PBEsol ΔSCF on r²SCAN+rVV10 geometries run on Ru(0001) surface with a 1/4 ML p(2×2) oxygen adlayer in hcp hollow sites, surface Ru atom (bonded to 9 Ru, and to O of the adsorbate; 1.2 Å below the adsorbate-free surface's top heavy atom) beside intact adsorbed BuOH, θ = 0.99 nm⁻² (remark: its lab check passed, but had no case like this) finished: Ru 3d5/2 core-level binding energy (CLBE, Fermi-level reference, aligned to one measured peak) = 279.74 eV, ΔBE(Ru 3d5/2) vs. the substrate peak = -0.25 eV